Computed values

1. Hf5ZrN4(1 1 -2) slab (C2/m): r²SCAN+rVV10 surface formation energy 1.95 J m⁻²